DFT-HSE06 run on Mg2SnGeN4 [Pc, No. 7] finished: energy of mixing from MgGeN2 and MgSnN2 in the Pna21 structure = 6.121 meV/atom